CuSe (space group P-3m1)
functional: GGA-PBE
magnetic moment: 0.00 μ_B/atom

cubic niobium carbide
functional: r2SCAN+rVV10
magnetic moment: 0.00 μ_B/atom

Pt3Sb (space group Pm-3m, #221)
functional: r²SCAN
magnetic moment: 0.00 μ_B/atom

Rb2GeCl6 (space group Fm-3m, #225)
functional: vdW-DF-cx
magnetic moment: 0.00 μ_B/atom

YAcS3 (space group Pnma, #62)
functional: r2SCAN+rVV10
magnetic moment: 0.00 μ_B/atom

Zr2TlC (space group P63/mmc)
functional: r2SCAN+rVV10
magnetic moment: 0.00 μ_B/atom

MgZnSnSe4 (space group I-4, #82)
functional: r2SCAN+rVV10
magnetic moment: 0.00 μ_B/atom

copper(I) chloride-IV
functional: r²SCAN
magnetic moment: 0.00 μ_B/atom

BaSiH2 (space group Pnma, #62)
functional: r2SCAN+rVV10
magnetic moment: 0.00 μ_B/atom

Nb4Hg2C3 (space group P-3m1)
functional: r2SCAN+rVV10
magnetic moment: 0.00 μ_B/atom

KNbO2 (space group P63/mmc, #194)
functional: r²SCAN
magnetic moment: 0.00 μ_B/atom

AgTa3O8 (space group C2/c, #15)
functional: r²SCAN
magnetic moment: 0.00 μ_B/atom

ThPBr (space group Pmmn)
functional: r2SCAN+D4
magnetic moment: 0.00 μ_B/atom

Hf2BCl2 (space group R-3m, #166)
functional: rev-vdW-DF2
magnetic moment: 0.00 μ_B/atom

NiCuZn (space group Imm2, #44)
functional: r²SCAN
magnetic moment: 0.00 μ_B/atom

Th3CN2 (space group Immm, #71)
functional: GGA-PBE
magnetic moment: 0.00 μ_B/atom

Ca2ZrNbSb2 (space group P-4m2)
functional: r²SCAN
magnetic moment: 0.00 μ_B/atom

Ba2OSe (space group P4/nmm, #129)
functional: r²SCAN
magnetic moment: 0.00 μ_B/atom

Eu2Cu4As5 (space group I4/mmm, #139)
functional: r²SCAN
magnetic moment: 0.00 μ_B/atom

Ho2NiSb2 (space group P-4m2, #115)
functional: r²SCAN
remark: 4f moments left out
magnetic moment: 0.00 μ_B/atom

K3AlO3 (space group C2/m)
functional: r²SCAN
magnetic moment: 0.00 μ_B/atom

ordered AgI0.25Br0.75 (space group Pm-3m, #221)
functional: r2SCAN+rVV10
magnetic moment: 0.00 μ_B/atom

BiInO3 (space group Pnma)
functional: r²SCAN
magnetic moment: 0.00 μ_B/atom

Th3Al4 (space group Immm, #71)
functional: r²SCAN
magnetic moment: 0.16 μ_B/atom